Computed values

compound & space group & functional & remark & mixing energy relative to InAs and GaAs in the P63mc structure [meV atom⁻¹] \\
\hline
ordered In$_{0.5}$Ga$_{0.5}$As & #8 & optB88-vdW & doubtful: it includes the strain energy of another functional's geometry & 7.730 \\